Simulation summary

[r²SCAN molecular dynamics] single-layer MoS2, one impact of a neutral 25 eV Ne atom, incident along the normal, on a line that passes 1.44 Å from S at the top and 1.89 Å from S at the top, slab at 0 K, depths below the host's highest atom, negative above it (remark: one trajectory, not a mean): E_kin,proj(t = 0.8 fs) = 25.01 eV, E_kin,proj(t = 5 fs) = 24.86 eV, E_kin,proj(t = 9.3 fs) = 23.81 eV, E_kin,proj(t = 13.7 fs) = 20.12 eV, E_kin,proj(t = 16.6 fs) = 16.73 eV, E_kin,proj(t = 18.7 fs) = 14.63 eV
[rev-vdW-DF2] cyclo[C(CH2CH3)CH2CH2CH2CH2]* → cyclo[C(CH2CH3)CH2CH2CH2CH]* + H* on the Al-terminated (100) surface of NiAl (remark: not checked against measurements): ΔE_rxn (species adsorbed separately) = -0.58 eV
[DFT-HSE06] Al1 N1, complex formed by an O-on-N substitution and a Zr-on-Al substitution (ON–ZrAl), charge 0, spin 1, about Cs symmetry, nucleus: Zr with 4 N at 2.10 to 2.69 Å and 1 O at 2.21 Å, part of the defect and with the most spin (remark: the ground state is unsure): net spin within the atom's Voronoi cell = 1.057 electrons, integrated s spin density inside the atomic PAW sphere = 0.069 electrons, p-orbital spin population in the atom's PAW sphere = -0.001 electrons, d-orbital spin population in the atom's PAW sphere = 0.697 electrons, f-projected spin magnetization within the atom's PAW sphere = 0.002 electrons
[ωB97M-V/SMD//B3LYP-D4] aqueous cleavage of the Ge-Si bond of GeH2-Si on an edge of a ten-atom cage cut from silicon and capped with H, as on a (100) face, with Si elsewhere (a cluster model of SiGe) by OH⁻, 3 further explicit waters, etchant at 1 mol/L, direct path with no adduct (remark: this method missed its lab check; ωB97M-V's barriers for Ge and SiGe are far above those from measured etch rates): gas-phase electronic energy component of the Gibbs free energy of activation at 25 °C = -26.8 kJ/mol, continuum solvation contribution to ΔG‡ at 25 °C = 90.8 kJ/mol, zero-point component ΔE_ZPE of the Gibbs activation energy at 25 °C = -3.4 kJ/mol, thermal enthalpy contribution to the Gibbs free energy of activation at 25 °C = -0.6 kJ/mol, entropic barrier −TΔS‡ at 25 °C = 56.3 kJ/mol
[DD-PBE0 + transition-state theory with r²SCAN prefactors] H_i defect in amorphous In-Ga-Zn oxide, cation ratio In:Ga:Zn = 10:1:1, mean over samples (remark: a learned potential made the glass; the activation energy is too high, to judge by measurements): log10 D (cm²/s) at 100 °C, EF at the CBM, with trapping in charge state -1 = -19.4, log10 D (cm²/s) at 200 °C, EF at the CBM, with trapping in charge state -1 = -15.6, log10 D (cm²/s) at 300 °C, EF at the CBM, with trapping in charge state -1 = -13.1
[r²SCAN+rVV10] β-Si3N4(0001) with 6.0 NH2 and 6.0 NH per nm², reaction N-SiH2(NMe2)* + NH3 → N-SiH2(NH2)* + HNMe2 (co-reactant's ligand exchange; following N-H* + SiH2(NMe2)2 → N-SiH2(NMe2)* + HNMe2; the grafted Si is bonded to one NH of the surface), 1.50 nm² cell (remark: this method missed its lab check on barriers): E(TS) − E(adsorbed reactants) = 1.40 eV, ETS relative to the separated reactants = 1.13 eV, back-reaction barrier from the surface-bound products = 1.25 eV
[LAK on r²SCAN geometries] Ga-Zn-O in the amorphous phase (Ga:Zn at. ratio 2:1), Ga atom (bonded to 4 O; 2.84 Å from the defect) at interstitial H (charge -1; as a hydroxyl; nearest metals Ga at 2.4 Å, Ga at 2.5 Å, Ga at 2.6 Å, Ga at 2.8 Å and Zn at 3.0 Å) (remark: such values missed their lab check; a learned potential made the glass; metals trap two of the electrons; includes a lasting rearrangement of the glass): ⁷¹Ga quadrupole coupling C_Q (eQV_zz/h) = 16.9 MHz
[r²SCAN ΔSCF on r²SCAN+rVV10 geometries] (-111)-oriented monoclinic HfO2 with a hydroxylated surface holding 2.3 terminal OH, 2.3 bridged OH and 2.3 H2O per square nanometre, Mo atom (bonded to 2 O and 2 Cl, and to 2 O of the surface) of intact adsorbed MoO2Cl2, coverage 0.76 per nm² (remark: not checked against measurements; a bond of the surface opens; less sure for a transition metal in a compound): initial-state component of the Mo 3d5/2 chemical shift with respect to molybdenum bonded to 2 oxygen and 2 chlorine atoms in gaseous MoO2Cl2 = -0.17 eV
[r²SCAN on HSE06 geometries] Ga1 N1, interstitial Ir (Ir_i), charge +2, spin 1/2, about Cs symmetry, nucleus: Ga with 3 N at 1.86 to 2.08 Å and 1 Ir at 2.33 Å, 2.33 Å from the atom with the most spin, mean of 2 alike (remark: this charge is never the stable one; the isotropic part lacks core polarization; in a test radical the isotropic part was over 25% off the all-electron value): isotropic hf interaction constant a of ⁶⁹Ga = -6.52 MHz, dipolar hyperfine coupling T(⁶⁹Ga) (A∥ = A_iso + 2T) = 1.95 MHz
[RPBE on r²SCAN geometries] cubic C1 Ta1 (Fm-3m), V in solid solution, rich limits set by the pure elements or spontaneous vacancies, ignoring other compounds (remark: not checked against measurements): activation energy for interstitial diffusion at equilibrium under Ta-rich conditions, referenced to the most stable site = 8.91 eV, activation energy for interstitial diffusion at equilibrium under C-rich conditions, referenced to the most stable site = 9.32 eV
[rev-vdW-DF2] SiHI2/Si-terminated TaSi2(10-12) with an I precoverage of 6.5 nm⁻², 1.53 nm² cell (remark: this method missed its lab check on clean surfaces; the surface itself rearranges; the layer rearranges into a higher form than its reference, and a lower one may exist; an adsorbed state may be short-lived; the search may have missed a lower arrangement of the layer): ΔΔE_ads vs. clean surface (positive = weaker binding) = 1.60 eV
[ωB97M-V//ωB97X-D3(BJ)] the gas-phase protolysis RuHF4 + H2 → RuH2F3 + HF (remark: this method missed its lab check on transition metals' reaction enthalpies; a species has a lower, rearranged form; a species is a high-lying doublet, not what would really form): molar reaction enthalpy ΔrH at T = 298 K = 74.4 kJ/mol, ΔrG(100 °C, 1 bar) = 62.5 kJ/mol, ΔrG(200 °C, 1 bar) = 59.7 kJ/mol, ΔrG(300 °C, 1 bar) = 57.1 kJ/mol, ΔrG(400 °C, 1 bar) = 54.6 kJ/mol